compound	symmetry	system	method	remark	result
ordered CoPt4Zn0.5Cd0.5	I4/mmm	at a pressure of 15 GPa	r²SCAN	without LO-TO splitting	highest-frequency Γ mode without LO–TO splitting 274 cm⁻¹
ordered KI0.25Cl0.25Br0.5	I-4	-	G0W0+BSE	-	Eb^exc of the direct-exciton ground state 1.306 eV; photon energy of the first optically allowed exciton resonance 5.527 eV; n(589 nm) with excitonic effects 1.527